{"compound": "B3InN3Sb", "space_group": "Cm", "method": "HSE06 hybrid DFT", "remark": "doubtful: it relaxed to a cell whose proportions differ from the given one's by over 8%", "heat of formation [eV atom⁻¹]": -0.76}
{"compound": "MgSc2Te4", "space_group": "Ama2", "method": "DFT-LDA", "remark": "doubtful: it includes the strain energy of another functional's geometry", "heat of formation [eV atom⁻¹]": -0.83}
{"compound": "GePbSn2", "space_group": "I-42d", "method": "rSCAN", "remark": "doubtful: it includes the strain energy of another functional's geometry", "heat of formation [eV atom⁻¹]": 0.10}
{"compound": "Ba3Ge2Pb2", "space_group": "Immm", "method": "r2SCAN meta-GGA", "heat of formation [eV atom⁻¹]": -0.61}
{"compound": "Al2Mn3Sn", "space_group": "Cmmm", "method": "PET-OMat-S (machine-learned potential)", "heat of formation [eV atom⁻¹]": -0.11}
{"compound": "BiSbTe3", "space_group": "R3m", "method": "rVV10", "heat of formation [eV atom⁻¹]": -0.17}
{"compound": "cobalt monoaluminide (CoAl)", "space_group": "P213", "method": "DFT (PBEsol)", "heat of formation [eV atom⁻¹]": -0.45, "experimental value": "CoAl (Pm-3m): formation enthalpy = -26.4 kcal/mol (298 K)"}
{"compound": "HfS4Se", "space_group": "P2/m", "method": "PET-OMAD-S+D3(BJ) (machine-learned potential)", "heat of formation [eV atom⁻¹]": -0.79}
{"compound": "Ca2Rh2Zn", "space_group": "Immm", "method": "HSE06 hybrid DFT", "heat of formation [eV atom⁻¹]": -0.53}
{"compound": "AuCa2In4Li", "space_group": "Amm2", "method": "HSE06 hybrid DFT", "heat of formation [eV atom⁻¹]": -0.48}
{"compound": "K3NaAg2SbBi", "space_group": "Imm2", "method": "LAK", "remark": "doubtful: it includes the strain energy of another functional's geometry", "heat of formation [eV atom⁻¹]": -0.41}
{"compound": "NiPdSi5Sr", "space_group": "Imm2", "method": "AM05", "remark": "doubtful: it includes the strain energy of another functional's geometry", "heat of formation [eV atom⁻¹]": -0.34}
{"compound": "ordered In0.4Ga0.6P", "space_group": "Cm", "method": "r2SCAN meta-GGA", "heat of formation [eV atom⁻¹]": -0.44}
{"compound": "Pt4Ti5W", "space_group": "P4/mmm", "method": "r2SCAN meta-GGA", "remark": "doubtful: it includes the strain energy of another functional's geometry", "heat of formation [eV atom⁻¹]": -0.75}
{"compound": "CoPdSi", "space_group": "P4/nmm", "method": "SevenNet-0 (machine-learned potential)", "heat of formation [eV atom⁻¹]": -0.63}
{"compound": "CaMgRb2Sb2", "space_group": "P-4m2", "method": "HSE06 hybrid DFT", "heat of formation [eV atom⁻¹]": -0.78}